- trirutile MgBi₂O₆: hybrid DFT (HSE06) computed Eg 1.04 eV [observed: optical gap = 1.61 eV (diffuse reflectance)]